DFT results

compound & system & functional & remark & result \\
\hline
amorphous mixed oxide of indium, gallium and zinc in the atomic proportions 5:1:3 & hydroxyl's O at interstitial H (charge +1) & LAK with a full core hole on r2SCAN geometries & such values missed their lab check; a learned potential made the glass; some sites aren't minima in HSE06; some sites include a lasting rearrangement of the glass & centroid of the O K-edge X-ray absorption spectrum between 528 and 548 eV, broadened by 1 eV, aligned to the experimental peak of ZnO and averaged over 25 sites 539.34 eV; O K-edge absorption centroid (528–548 eV, 1 eV broadening, calibrated to the measured ZnO peak, minimum over 25 sites) 538.80 eV; normalized first moment of the O K-edge XAS over 528–548 eV (1 eV broadening, energy axis aligned to the experimental ZnO peak, highest of 25 sites) 539.75 eV; site-to-site scatter of the normalized first moment of the O K-edge absorption spectrum (1σ, 25 sites) 0.23 eV; centre of gravity of the oxygen K-edge absorption spectrum in the range 528–548 eV (broadened by 1 eV, calibrated to the experimental ZnO peak), mean for the 8 sites with 2 In and 1 Zn nearest neighbours 539.20 eV; centre of gravity of the oxygen K-edge absorption spectrum over 528–548 eV, with 1 eV broadening and calibration to the measured peak of ZnO, averaged across the 7 sites with 3 In as bonded neighbours 539.44 eV \\
a-InGaZnO₄ (cooling rate 3 K/ps) & hydroxyl's O at interstitial H (charge +1) & r2SCAN with half a core hole & such values missed their lab check; a learned potential made the glass; some sites include a lasting rearrangement of the glass & centre of gravity of the oxygen K-edge absorption spectrum in the range 528–548 eV (broadened by 1 eV, calibrated to the experimental ZnO peak), mean for the 3 sites with 1 In and 1 Zn nearest neighbours 539.98 eV; centre of gravity of the oxygen K-edge absorption spectrum in the range 528–548 eV (broadened by 1 eV, calibrated to the experimental ZnO peak), mean for the 4 sites with 1 In and 2 Zn nearest neighbours 540.13 eV; avg. O K-edge XAS ΔE_onset (33 sites, ref. same atom without defect) 1.89 eV; O K-edge absorption onset shift relative to the same atom without the defect, minimum over 33 sites 1.30 eV; ΔE_onset (O K-edge XAS, same atom with defect minus without, max over 33 sites) 2.69 eV; SD (1σ) of the shift in O K-edge XANES onset energy over 33 sites 0.34 eV \\
amorphous InGaO_x (In/Ga = 1/2) & O atom (of those within 4 Å) whose 1s level changes most at an O vacancy (charge +2) & r2SCAN with half a core hole & such values missed their lab check; a learned potential made the glass; some sites include a lasting rearrangement of the glass & centre of gravity of the oxygen K-edge absorption spectrum over 528–548 eV, with 1 eV broadening and calibration to the measured peak of ZnO, averaged across the 8 sites with 3 Ga as bonded neighbours 539.32 eV; centre of gravity of the oxygen K-edge absorption spectrum in the range 528–548 eV (broadened by 1 eV, calibrated to the experimental ZnO peak), mean for the 5 sites with 2 In and 1 Ga nearest neighbours 538.66 eV; centre of gravity of the oxygen K-edge absorption spectrum in the range 528–548 eV (broadened by 1 eV, calibrated to the experimental ZnO peak), mean for the 6 sites with 2 In and 2 Ga nearest neighbours 538.95 eV; centre of gravity of the oxygen K-edge absorption spectrum in the range 528–548 eV (broadened by 1 eV, calibrated to the experimental ZnO peak), mean for the 16 sites with 1 In and 2 Ga nearest neighbours 538.92 eV; avg. O K-edge XAS ΔE_onset (37 sites, ref. same atom without defect) -0.03 eV; O K-edge absorption onset shift relative to the same atom without the defect, minimum over 37 sites -1.49 eV \\
amorphous InZnO_x (In/Zn = 5/1) & hydroxyl's O at interstitial H (charge +1) & r2SCAN with a full core hole & such values missed their lab check; a learned potential made the glass; some sites include a lasting rearrangement of the glass & centroid of the O K-edge X-ray absorption spectrum between 528 and 548 eV, broadened by 1 eV, aligned to the experimental peak of ZnO and averaged over 28 sites 539.21 eV; O K-edge absorption centroid (528–548 eV, 1 eV broadening, calibrated to the measured ZnO peak, minimum over 28 sites) 538.74 eV; normalized first moment of the O K-edge XAS over 528–548 eV (1 eV broadening, energy axis aligned to the experimental ZnO peak, highest of 28 sites) 539.56 eV; site-to-site scatter of the normalized first moment of the O K-edge absorption spectrum (1σ, 28 sites) 0.21 eV; centre of gravity of the oxygen K-edge absorption spectrum in the range 528–548 eV (broadened by 1 eV, calibrated to the experimental ZnO peak), mean for the 6 sites with 2 In and 1 Zn nearest neighbours 539.20 eV; centre of gravity of the oxygen K-edge absorption spectrum over 528–548 eV, with 1 eV broadening and calibration to the measured peak of ZnO, averaged across the 17 sites with 3 In as bonded neighbours 539.20 eV \\